DFT (r2SCAN) gives RbSbO2 (C2/c, monoclinic) a theoretical smallest direct gap of 2.535 eV.
hybrid DFT (HSE06) gives ZnY2O4 (Fd-3m, cubic) a theoretical electronic band gap of 4.28 eV.
vdW-DF3-opt2 predicts that Al5C3N (P63mc, hexagonal) (-1% [11-20] uniaxial strain) has a strain-induced change in total energy of 1.067 meV/atom and a tension-positive uniaxial stress of -2.913 GPa.
hybrid DFT (HSE06) gives PtAg3 (Pm-3m, cubic) (remark: without LO-TO splitting) a top zone-centre optical mode of 173 cm-1.
PET-OMAD-S (machine-learned potential) predicts that A15 Nb3Sb (pressurized to 2 GPa) has a shear modulus (VRH average) of 86.38 GPa, a Hill-averaged Young's modulus of 222.4 GPa, a C11 of 316.6 GPa, a C12 of 103.4 GPa, a C44 of 75.03 GPa and a Poisson's ratio from the Hill-averaged bulk and shear moduli of 0.287.
DFT-PBEsol predicts that ordered Cd0.5Zn0.5S0.75Se0.25 (Pmm2, orthorhombic) has a harmonic average of the effective mass of holes over crystal directions of 0.288 m0, a shear modulus (VRH average) of 23.28 GPa, a Hill-averaged Young's modulus of 62.51 GPa, a Poisson's ratio from the Hill-averaged bulk and shear moduli of 0.343 and a polycrystalline P-wave velocity of 4.468 km s⁻¹.
hybrid DFT (HSE06) predicts that GeBi2Se4 (R-3m, rhombohedral) (pressurized to 1 GPa) has a theoretical smallest direct gap of 0.756 eV.
DFT (LDA) gives ZrSe5 (Cmcm, orthorhombic) an E_form of -0.73 eV atom⁻¹.
r2SCAN+D3(BJ)-ATM predicts that Mg2SiO4 (P-3m1, trigonal) has a lowest zone-centre optic mode frequency (negative when imaginary) of 153.4 cm-1, a mean high-frequency relative permittivity of 2.712, a long-wavelength index of refraction (isotropic average) of 1.647 and a Δn (n_e − n_o) of 0.025. Experiment gives Mg2SiO4 (forsterite, Pnma) a refractive index of 1.63 (at 589 nm, anisotropic crystal) and a size of the birefringence of 0.035 (at 589 nm).
hybrid DFT (HSE06) predicts that Ti2Pt2InBi (I-42d) has an E_form of -0.78 eV atom⁻¹.
hybrid DFT (HSE06) gives Si-III ((001) in-plane biaxial strain of -2.4%, no out-of-plane cell relaxation) a strain-induced change in total energy of 16.77 meV/atom and an average of the two in-plane principal stresses (tension taken as positive) of -6.449 GPa.
DD-RSH-CAM predicts that ScSbSe3 (P21/m, monoclinic) (-2% [100] uniaxial strain) has a theoretical smallest direct gap of 1.607 eV.
DFT (r2SCAN) predicts that TiCoSi (P-62m) (remark: doubtful) has a phonon-induced electrical resistivity parallel to the basal plane at 300 K of 162.7 μΩ cm, a phonon-limited electrical resistivity ρ_c at 300 K of 52.57 μΩ cm, an electron-phonon mass enhancement parameter λ of 0.395 and a mean free path l_e of conduction electrons at 300 K of 2.185 nm.
r2SCAN+rVV10 predicts that Sn4PbSeTe4 (R3m) has a volume per atom of 31.3 A^3/atom.
DFT (r2SCAN) predicts that ordered TaAs1.25P0.75 (P1, triclinic) has a highest phonon frequency at q = 0 for the cell used in the calculation of 373.2 cm-1 and an enthalpy of mixing ΔH_mix from the C2/m end members TaP2 and TaAs2 of 14.07 meV/atom.
PET-MAD-S 1.6 (machine-learned potential) gives TaMo2 (Fd-3m, cubic) (remark: without LO-TO splitting) a top zone-centre optical mode of 411 cm-1.
DFT (r2SCAN) predicts that Sr2HgAs2 (Cmc21, orthorhombic) has a volume per atom of 28.9 A^3/atom.
PET-OMat-S (machine-learned potential) predicts that ordered Na0.5Li0.5HgI3 (Cm, monoclinic) has a bulk elastic modulus of 9 GPa.
r2SCAN+SOC gives Ti2Pt (C2/m, monoclinic) a volume per atom of 15.8 A^3/atom.
DFT (r2SCAN) gives GaAlAs2 (P3m1) (+1.5% biaxial strain in the (0001) plane, other dimensions held) an average nearest-neighbor distance of 2.478 Å, a minimum first-shell coordination distance d_min of Al of 2.477 Å and a longest Al bond length in the first coordination shell of 2.481 Å.
MACE-MPA-0 (machine-learned potential) gives Mo6RuCu (Pm-3, cubic) a bulk elastic modulus of 266 GPa.
WC gives t-ZrO2 (+4.5% shear deformation between [100] and [001]) a theoretical smallest direct gap of 4.132 eV. In experiments on ZrO2 (tetragonal, P42/nmc), the smallest direct gap is 5.87 eV (film, nanostructure, 5 nm layers in Al2O3 nanolaminate, Al2O3 absorption subtracted, optical transmission and reflection).
SevenNet-0 (machine-learned potential) gives MgYIr2Ga2 (P-3m1) a lowest zone-centre optic mode frequency (negative when imaginary) of 63.12 cm-1.
DFT (r2SCAN) predicts that BaSr2Sb2 (P-3m1) (remark: doubtful: two programs disagree under PBEsol) has a volume per atom of 43.0 A^3/atom.